formula & space group & system & method & remark & result \\
\hline
ZrTiGeSi$_{3}$ & C222$_{1}$ & neutral Zr-on-Si antisite defect (14-fold site), 36 atoms per supercell & HSEsol & - & density of states within about 0.4 eV of the Fermi level 0.325 states/eV per atom \\
Cs$_{2}$NaLiTeSe & I2$_{1}$2$_{1}$2$_{1}$ & - & DFT (LDA) & - & volume 31.9 Å³ per atom \\
MgRh$_{3}$In$_{2}$ & P$\bar{3}$m1 & - & DFT-PBEsol & - & elastic constant C33 299.3 GPa; elastic constant C44 69.33 GPa; Poisson's ratio (Hill average) 0.292; longitudinal speed of sound in a polycrystal 5.191 km/s; transverse speed of sound in a polycrystal 2.815 km/s; elastic Debye temperature 373.8 K \\
BaSrIrGa & Cm & - & SG4 & - & density of states within about 0.4 eV of the Fermi level 0.829 states/eV per atom \\
(10$\bar{1}$0) Rh$_{2}$Pd$_{7}$ surface & P$\bar{3}$1m & 12.3 Å slab & DFT-HSE06 & - & work function 4.74 eV \\
GeSH$_{2}$ & Cm & neutral vacant H site (site 1 of 2), 36-atom cell, μ$_{i}$ = μ$_{i}$(pure element) & DFT-r2SCAN & doubtful: it includes the strain energy of another functional's geometry & defect formation energy 1.20 eV \\
PtCu$_{2}$ & P$\bar{3}$m1 & - & DFT (LDA) & - & calculated band gap 0.00 eV \\
Ti$_{3}$NbN$_{4}$ & Pm$\bar{3}$m & substitutional Zr on the Ti site, on 1 of 12 sublattice sites & AM05 & doubtful: it includes the strain energy of another functional's geometry & substitution energy 0.29 eV \\
InAl$_{3}$N$_{2}$As$_{2}$ & P3m1 & - & PET-OMat-S (machine-learned potential) & - & shear modulus (Hill average) 38.60 GPa; Young's modulus (Hill average) 101.1 GPa; elastic constant C11 128.8 GPa; elastic constant C12 64.46 GPa; elastic constant C13 59.28 GPa; elastic constant C33 181.4 GPa \\
Ga6P2As3Sb & Pmm2 & neutral P vacancy, 24-atom cell, from the pure elements & DFT-HSE06 & doubtful: it includes the strain energy of another functional's geometry & defect formation energy 3.55 eV \\
VZrCN & R-3m & - & DFT-PBEsol & - & density of states within about 0.2 eV of the Fermi level 0.475 states/eV per atom; shear modulus (Hill average) 153.4 GPa; Young's modulus (Hill average) 389.2 GPa; elastic constant C11 499.3 GPa; elastic constant C12 151.5 GPa; elastic constant C13 187.4 GPa \\
CdZn$_{2}$Se$_{3}$ & I$\bar{4}$m2 & neutral vacant Cd site, 30-atom cell, μ$_{i}$ = μ$_{i}$(pure element) & optB86b-vdW & doubtful: it includes the strain energy of another functional's geometry & defect formation energy 2.82 eV \\
CeNiB$_{4}$ & I4/mmm & neutral vacant Ce site (21-fold site), 24-atom cell, μ$_{i}$ = μ$_{i}$(pure element) & r2SCAN+rVV10 & - & defect formation energy 5.25 eV \\
Cd4SeTeS2 & Amm2 & - & DFT-r2SCAN & - & transverse speed of sound in a polycrystal 1.722 km/s; elastic Debye temperature 188.9 K \\
Sc$_{2}$CuSe & P2$_{1}$/m & substitutional Te on the Se site, on 1 of 8 sublattice sites & DFT (LDA) & - & density of states within about 0.4 eV of the Fermi level 0.784 states/eV per atom \\
Cr$_{2}$TiO$_{4}$ & Fddd & neutral Cr-on-Ti antisite defect, 28 atoms per supercell & HISS & - & calculated widest gap near the Fermi level 3.527 eV; calculated gap between filled and empty levels 3.527 eV; net spin moment of the cell 2 μB; largest spin moment on one atom 3.216 μB \\